Simulation summary

PBEsol gives Y5AuCu4 [P4/mmm] a bulk modulus of 80 GPa.